Simulation summary

Task: estimate the r²SCAN result for Ti4MnIr3 in I4/mmm.
Answer: Ti–Ir nearest-neighbor distance 2.62 Å and Ti–Mn nearest-neighbor distance 2.62 Å

Q: What does r²SCAN give for Li2PdPtH6 in R-3?
A: The Pt–H nearest-neighbor distance is 1.71 Å, the Pd–H nearest-neighbor distance is 1.80 Å and the Li–H nearest-neighbor distance is 2.37 Å.

Task: estimate the r²SCAN result for La2CoNi3Sb4 in P-4m2.
Answer: Ni–Sb nearest-neighbor distance 2.53 Å, Co–Sb nearest-neighbor distance 2.60 Å and La–Co nearest-neighbor distance 3.30 Å

Task: estimate the r²SCAN result for La3Ni8Sn in R3m.
Answer: Ni–Ni nearest-neighbor distance 2.49 Å, Ni–Sn nearest-neighbor distance 2.88 Å and La–Ni nearest-neighbor distance 2.93 Å

Task: estimate the r²SCAN result for NiIr2Cu in C2/m.
Answer: Ir–Cu nearest-neighbor distance 2.58 Å and Ni–Ir nearest-neighbor distance 2.58 Å

Q: What does r²SCAN give for Pd2PtSn4 in R-3m?
A: The Pd–Sn nearest-neighbor distance is 2.68 Å, the Pd–Pt nearest-neighbor distance is 2.75 Å and the Pt–Sn nearest-neighbor distance is 2.77 Å.

Q: What does r2SCAN+rVV10 give for TlAgPuCl6 in P-31c?
A: The Pu–Cl nearest-neighbor distance is 2.61 Å, the Ag–Cl nearest-neighbor distance is 2.72 Å and the Tl–Cl nearest-neighbor distance is 3.11 Å.

Task: estimate the r²SCAN result for Rb2ZrSiO5 in Pnma.
Answer: Si–O nearest-neighbor distance 1.64 Å, Zr–O nearest-neighbor distance 2.08 Å and Rb–O nearest-neighbor distance 2.79 Å

Q: What does r²SCAN give for NaPmCr2O8 in I-4m2?
A: The Cr–O nearest-neighbor distance is 1.64 Å, the Pm–O nearest-neighbor distance is 2.39 Å and the Na–O nearest-neighbor distance is 2.41 Å.

Task: estimate the r²SCAN result for Pd2Cu5Au in I4/mmm.
Answer: Cu–Au nearest-neighbor distance 2.62 Å, Cu–Cu nearest-neighbor distance 2.62 Å and Pd–Cu nearest-neighbor distance 2.62 Å

Task: estimate the r2SCAN+rVV10 result for SnBi2 in C2/m.
Answer: Bi–Bi nearest-neighbor distance 3.11 Å and Sn–Bi nearest-neighbor distance 3.11 Å

Task: estimate the r²SCAN result for TlAg2AuF8 in P-1.
Answer: Au–F nearest-neighbor distance 1.94 Å, Tl–F nearest-neighbor distance 2.11 Å and Ag–F nearest-neighbor distance 2.36 Å

Q: What does r²SCAN give for CsRbTc2O8 in R-3m?
A: The Tc–O nearest-neighbor distance is 1.71 Å, the Rb–O nearest-neighbor distance is 2.85 Å and the Cs–O nearest-neighbor distance is 3.41 Å.

Q: What does r2SCAN+rVV10 give for C8H14CaCl2N6O4 in P-1?
A: The O–H nearest-neighbor distance is 0.98 Å, the N–H nearest-neighbor distance is 1.01 Å, the C–H nearest-neighbor distance is 1.08 Å, the C–O nearest-neighbor distance is 1.26 Å, the C–N nearest-neighbor distance is 1.33 Å and the H–Cl nearest-neighbor distance is 2.09 Å.

Q: What does r²SCAN give for Ba2Pd3Si5 in Ibam?
A: The Si–Si nearest-neighbor distance is 2.48 Å, the Pd–Si nearest-neighbor distance is 2.49 Å and the Ba–Si nearest-neighbor distance is 3.35 Å.

Q: What does r2SCAN+U give for LaMn4Am3O12 in Pm?
A: The Mn–O nearest-neighbor distance is 1.91 Å, the Am–O nearest-neighbor distance is 2.34 Å and the La–O nearest-neighbor distance is 2.42 Å.

Q: What does r2SCAN+U give for MnRhO4 in I41md?
A: The Mn–O nearest-neighbor distance is 1.89 Å and the Rh–O nearest-neighbor distance is 1.93 Å.

Task: estimate the r²SCAN result for YCoAl2 in Cmcm.
Answer: Co–Al nearest-neighbor distance 2.45 Å and Y–Co nearest-neighbor distance 2.77 Å

Task: estimate the r2SCAN+rVV10 result for C27H20Br2O3 in P1.
Answer: C–H nearest-neighbor distance 1.08 Å, C–O nearest-neighbor distance 1.21 Å, C–C nearest-neighbor distance 1.38 Å and C–Br nearest-neighbor distance 1.90 Å

Task: estimate the r²SCAN result for Ba4Zn2In in R-3m.
Answer: Ba–In nearest-neighbor distance 3.55 Å and Ba–Zn nearest-neighbor distance 3.56 Å

Q: What does r2SCAN+rVV10 give for Tl3Sc2PuSe6 in C2/m?
A: The Sc–Se nearest-neighbor distance is 2.73 Å, the Pu–Se nearest-neighbor distance is 2.88 Å and the Tl–Se nearest-neighbor distance is 3.20 Å.

Q: What does r2SCAN+U give for Cu3CrO6 in R3?
A: The Cr–O nearest-neighbor distance is 1.76 Å and the Cu–O nearest-neighbor distance is 1.87 Å.

Q: What does r2SCAN+U+rVV10 give for CsMo3Br3Cl4 in P-31c?
A: The Mo–Cl nearest-neighbor distance is 2.48 Å, the Mo–Br nearest-neighbor distance is 2.58 Å, the Cs–Br nearest-neighbor distance is 3.55 Å and the Cs–Cl nearest-neighbor distance is 3.76 Å.

Q: What does r2SCAN+rVV10 give for YBi2 in Pnma?
A: The Bi–Bi nearest-neighbor distance is 3.19 Å and the Y–Bi nearest-neighbor distance is 3.22 Å.

Q: What does r²SCAN give for Sr3Ag2In9 in Immm?
A: The In–In nearest-neighbor distance is 2.90 Å, the Ag–In nearest-neighbor distance is 2.91 Å, the Sr–Ag nearest-neighbor distance is 3.43 Å and the Sr–In nearest-neighbor distance is 3.46 Å.

Q: What does r2SCAN+U give for Na3TiF6 in P21/c?
A: The Ti–F nearest-neighbor distance is 1.95 Å and the Na–F nearest-neighbor distance is 2.20 Å.

Task: estimate the r²SCAN result for Na2TlBO3 in Pmmn.
Answer: B–O nearest-neighbor distance 1.38 Å, Na–O nearest-neighbor distance 2.31 Å and Tl–O nearest-neighbor distance 2.69 Å

Q: What does r²SCAN give for Ba3Th2PuN6 in C2/m?
A: The Pu–N nearest-neighbor distance is 2.42 Å, the Th–N nearest-neighbor distance is 2.50 Å and the Ba–N nearest-neighbor distance is 2.87 Å.

Task: estimate the r²SCAN result for Y8C5 in C2/m.
Answer: Y–C nearest-neighbor distance 2.37 Å

Task: estimate the r²SCAN result for LaPtH5 in C2/c.
Answer: Pt–H nearest-neighbor distance 1.64 Å and La–H nearest-neighbor distance 2.39 Å

Task: estimate the r²SCAN result for YTa2CrC4 in Cmcm.
Answer: Cr–C nearest-neighbor distance 1.83 Å, Ta–C nearest-neighbor distance 2.09 Å and Y–C nearest-neighbor distance 2.49 Å

Task: estimate the r²SCAN result for LaPt2Zn2 in I4/mmm.
Answer: Pt–Zn nearest-neighbor distance 2.58 Å and La–Pt nearest-neighbor distance 3.17 Å